Simulation summary

With transition-state theory on r2SCAN+rVV10, we obtain for the reaction MoO2Cl2 → MoOCl2* + O* at a full inhibitor layer of pyridine (bound by pyridine → C5H4N* + ½ H2; 4.7 per nm²), less one molecule per cell, on bare W(110) (1.48 nm² cell, gas at 10 Pa) (remark: not checked against measurements; from a constrained structure, not a true saddle; the inhibitors move aside, over an unknown barrier; the rate leaves out the wait in a deeper state, so may be far too fast; the top may be a constrained point on the way into the layer; with estimated vibrations) a log10 of the net rate per site in s⁻¹, ignoring competing reactions (250 °C) of -0.2, a log10 of the net rate per site in s⁻¹, ignoring competing reactions (400 °C) of 2.8 and a log10 of the net rate per site in s⁻¹, ignoring competing reactions (550 °C) of 4.0.
Experimentally, TaSi2 (P6222) has a work function of 4.71 eV (298 K). With RPBE//rev-vdW-DF2, we obtain for the (10-11) surface of TaSi2 in P6422 (outer planes as cut: Si/Si/Si/Si at depths of 0.0/0.6/0.7/1.3 Å) (remark: not checked against measurements) a work function of 4.91 eV.
Calculations on Ni/Si-terminated NiSi(111) with adsorbed NiF2 with optB88-vdW//rev-vdW-DF2 (remark: the same calculation in rev-vdW-DF2 missed its lab check on binding energies; some starts fell apart, so it may be short-lived) yield a harmonic free energy of adsorption at 10 Pa (200 °C) of -3.07 eV, a harmonic free energy of adsorption at 10 Pa (300 °C) of -2.80 eV and a harmonic free energy of adsorption at 10 Pa (400 °C) of -2.54 eV.
With ωB97M-V//ωB97X-D3(BJ), we obtain for the gas-phase reaction HCl + Si(OCH3)(OSiH3)3 → CH3OH + SiCl(OSiH3)3 (second reactant: a molecular model of a methoxy group; surface modeled: silica) (remark: not checked against measurements) a reaction enthalpy at 298 K of 19.4 kJ/mol, a Gibbs energy of reaction at 100 °C and 1 bar of 10.4 kJ/mol, a Gibbs energy of reaction at 200 °C and 1 bar of 7.8 kJ/mol, a Gibbs energy of reaction at 300 °C and 1 bar of 5.3 kJ/mol and a Gibbs energy of reaction at 400 °C and 1 bar of 2.8 kJ/mol.
With r2SCAN+rVV10, we obtain for the etch step (*O)3Si(SH) + HF(g) + H2O(g) → (*O)2SiF(SH) + *OH + H2O(g) (HF breaking the Si-O back bond, with H2O as the proton's relay) on hydroxylated α-cristobalite SiO2(101) (4.9 OH/nm², single silanols) (1.63 nm² cell) a length of the new Si-F bond in the product of 1.61 Å and a length of the new O-H bond in the product of 0.96 Å.
Calculations on Cl–H bond scission in adsorbed HCl on Ir(111) with a Cl precoverage of 6.8 × 10^14 cm⁻² (1.03 nm² cell) with harmonic transition-state theory on optB88-vdW//rev-vdW-DF2 (remark: the same calculation in rev-vdW-DF2 missed its lab check on clean surfaces' barriers; any barrier to entering the layer is left out) yield a log10 of the reaction probability per collision from the gas (300 °C, if the layer doesn't block it) of -0.2.
Calculations on MoCl5 adsorbed on a full inhibitor layer of butylamine (bound by BuNH2 → C4H11N*; 1.7 per nm²), less one molecule per cell, on amorphous Si3N4 with 4.3 NH2 and 4.3 NH per nm² (1.16 nm² cell, gas at 10 Pa) with transition-state theory on rev-vdW-DF2//r2SCAN+rVV10 (remark: not checked against measurements; a better pose may have been missed; one patch of a glass that a learned potential made; the slab has a lower form; with estimated vibrations) yield a log10 of the equilibrium fractional coverage by the intact molecule, ignoring reactions (400 °C) of -2.3.
With LAK ΔSCF on r2SCAN geometries, we obtain for an O atom (bonded to 1 Ti at 2.08 Å and 3 Hf at 2.19 to 2.25 Å; 2.8 Å from the defect's centre; 2.1 Å into the monoclinic HfO2(010) from the electrode's outer plane) at an O vacancy (2.0 Å into the monoclinic HfO2(010) from the electrode's outer plane) in a stack of monoclinic HfO2(010) between TiN(001) electrodes with 3.7 more O per nm² (remark: atoms' shifts narrowly missed their lab check; one small model of the interface; includes a wider rearrangement of the stack; atoms move off their sites; the defect has rebonded away from its first site; the shift's zero is unsure by a few tenths of an eV) a core-level O 1s binding-energy shift (relative to the mean line 3 to 5.5 Å from the metal in the monoclinic HfO2(010) without the defect) of -0.15 eV.
Calculations on the fcc Rh(111) junction with an H areal density of 12.4 × 10¹⁸ m⁻² between the two Rh leads (listed from the bottom up, close-packed rows parallel, the two leads aligned) with LAK + Landauer transport (remark: the same calculation in r2SCAN missed its lab check on sharp joins of pure metals; an idealized interface) yield a specific resistance of 0.101 fΩ m², a mean electron reflection probability of 18.2 % and a Landauer conductance per area of 1.812 ×10¹⁵ S/m².
Calculations on V_O defect in the interface region of a-Al2O3 on a-SiO2 (5.2 Å into the amorphous Al2O3 from interface 1, at a site bonded to 4 Al, Fermi level at the VBM of amorphous Al2O3, against O2 molecules) with HSE (remark: one site in one model; includes a wider rearrangement of the stack; not converged with the cell's size; not checked against measurements) yield a formation energy (charge +1) of 2.93 eV.
Calculations on an O atom (neighbours Ga at 2.05 Å (which has 5 O), Zn at 2.05 Å (4 O), In at 2.11 Å (5 O), In at 2.12 Å (5 O)) in a-InGaZnO (In:Ga:Zn = 3:1:1) (defect-free, quenched sample 3, 1 eV broadening, energy scale calibrated to ZnO's measured peak) with r2SCAN with half a core hole (remark: such values missed their lab check; a learned potential made the glass) yield an onset of the O K-edge absorption (where the cross-section reaches 0.25 Mb) of 531.91 eV, a centroid of the O K-edge absorption (over 528 to 548 eV) of 538.75 eV, a peak energy of the O K-edge absorption (1st of 3 peaks) of 535.0 eV, a peak energy of the O K-edge absorption (2nd of 3 peaks) of 538.6 eV and a peak energy of the O K-edge absorption (3rd of 3 peaks) of 544.3 eV.
With scalar-relativistic MP2, we obtain for an isolated pair of neutral Y and Pt atoms (lowest electronic state found, relative to the separate atoms) (remark: not checked against measurements) an interaction energy (0.35 Å apart) of 10279.5 eV, an interaction energy (0.4 Å apart) of 7077.1 eV, an interaction energy (0.8 Å apart) of 652.0 eV, an interaction energy (0.9 Å apart) of 391.9 eV and an interaction energy (1 Å apart) of 237.5 eV.